Computed values

- In-Ga-Zn oxide (amorphous, 4:2:3 metal atomic ratio), O atom (bonded to 3 In at 2.05 to 2.11 Å), undefected host, quenched structure no. 2: HSE06 on r2SCAN geometries (remark: such values missed their lab check; a learned potential made the glass) quadrupole coupling C_Q of ¹⁷O 6.04 MHz
- pyrrole adsorbed on bare α-MoO3(010), coverage 0.77 per nm², intact: RPBE-D3//r2SCAN+rVV10 (remark: the gap nearly closes, so it's sensitive to the cell and method) adsorption energy (negative if bound) -0.47 eV
- bare amorphous InGaZnO4, surface Zn atom (bonded to 3 O, and to O of the adsorbate; 0.7 Å below the adsorbate-free surface's top heavy atom; one of 3 alike) beside reacted Si(OEt)4 (split into C6H15O3Si (on O and Zn) and C2H5O (on Zn)), coverage 0.86 per nm²: r2SCAN+rVV10 (remark: one small patch, and a learned potential made the glass; other products may be lower) shortest bond length Zn-O 1.88 Å, longest bond length Zn-O 2.05 Å, bond length Zn-O (to the adsorbate) 1.93 Å
- 2H-AlN, Se-for-N substitution (Se_{N}), lowest-energy structure taken separately for each charge: DD-r2SCAN (remark: not checked against measurements) relaxation volume (charge 0) 17.8 Å³, slope of the formation energy with tensile biaxial strain in the (001) plane (charge 0) -328 meV/%, slope of the formation energy with tensile strain under uniaxial stress along [100] (charge 0, minimum over orientations) -123 meV/%, slope of the formation energy with tensile strain under uniaxial stress along [100] (charge 0, maximum over orientations) -105 meV/%
- the gas-phase dissociation AlMe(NCO)⁻ → Al(NCO) + CH3⁻: ωB97M-V//ωB97X-D3(BJ) (remark: not checked against measurements) dissociation energy at 0 K 2.95 eV
- amorphous Al₂O₃ with 7.2 OH per 100 Å² of surface, reaction Mo(CO)6 → Mo(CO)5* + CO at a full inhibitor layer of methanethiol (bound by MeSH + OH* → CH3S* + H2O; 4.5 per nm²), A = 1.11 nm² per cell: optB88-vdW//r2SCAN+rVV10 (remark: not checked against measurements; one patch of a glass that a learned potential made; the slab has a lower form) reaction energy (from the separated reactants to the adsorbed products) 1.03 eV, reaction energy (from the separated reactants to the separated products) 1.27 eV
- Si0.5Ge0.5(100)-(2×1), with one Cl on each dimer atom, etch step (*Ge)(*GeCl)(*Si)SiCl + HCl(g) → (*GeCl)(*Si)SiCl2 + *GeH (HCl breaking the Si-Ge back bond), 1.22 nm² cell: RPBE//r2SCAN+rVV10 (remark: r2SCAN+rVV10 missed its lab check on barriers; one random arrangement of the alloy) activation barrier (from the adsorbed state) 2.17 eV, transition-state energy (relative to the separated reactants) 2.22 eV, reverse barrier 1.20 eV, overall barrier (largest rise from any state to a later one) 2.22 eV
- surface reaction Rh(CH₃CH(CH₂)CH₃)(PF₃)₂(ads) → Rh(PF₃)₂(ads) + CH₃CH(CH₂)CH₃(ads) on RhAl(110) with mixed Al/Rh termination: rev-vdW-DF2 Rh-C distance in the transition state (breaking bond) 2.45 Å, magnitude of the transition state's imaginary frequency (rigid slab) 114 cm-1, net Bader charge on the adsorbate in the transition state -1.34 e, zero-point correction to the forward barrier -0.07 eV